Sr5Nb5O17 in Pnnm, neutral Nb vacancy, site 2c at 0 0.5 0, Nb-rich / DFT (r2SCAN) / defect formation energy (no ionic relaxation) 10.44 eV / Δμ_tot 0.0 μB
MgHgO₂ in R-3m, No. 166, Li at the Mg position / hybrid DFT (HSE06) (remark: further charges may be stable) / trap level Et − Ev (0/1-) 0.66 eV / trap depth Ec − Et (0/1-) 2.55 eV
BeSiAsP in I2₁2₁2₁, No. 24, Cr at the Be position / r2SCAN with HSE06 band edges / number of unpaired electrons in the +1 charge state 3 / number of unpaired electrons in the 0 charge state 4 / number of unpaired electrons in the -1 charge state 5
α-V₂O₅ / r2SCAN+rVV10 / nearest-neighbour V–O distance 1.58 Å
Cu2ScGaO4 in P-3m1, Zr on Sc's site, in the growth that favours it most / r2SCAN with HSE06 band edges / formation energy with the Fermi level at midgap 1.31 eV
SrPd₃Al₂ (0001) surface in P6/mmm, No. 191, SrAl₂-terminated, with 3 Pd beneath and, on the other side, terminated by 3 Pd, with SrAl₂ beneath / DFT (r2SCAN) / average surface formation energy 1.49 J/m^2 / average tensile surface stress (τ11 + τ22)/2 0.6 N/m
Ba₃CaSi₂ in Ibam, No. 72, native Ca interstitial, at the allowed chemical potentials that minimize its formation energy / r2SCAN with HSE06 band edges (remark: further charges may be stable) / formation energy with the Fermi level at midgap 0.74 eV
BaSr₃Cu₄ (0001) surface in P3m1, No. 156, Sr-terminated, with 2 Cu and Ba beneath / r2SCAN+rVV10 / work function 2.81 eV